Calculated properties

We ran DFT (r2SCAN) on Zr_Si–V_Si in α-quartz SiO₂ (in its lowest form at each charge) (remark: not checked against measurements) and found that its relaxation volume (charge 0) is 4.8 Å³, its slope of the formation energy with tensile biaxial strain in the (001) plane (charge 0) is -66 meV/%, its slope of the formation energy with tensile strain under uniaxial stress along [100] (charge 0, minimum over orientations) is -52 meV/% and its slope of the formation energy with tensile strain under uniaxial stress along [100] (charge 0, maximum over orientations) is -11 meV/%.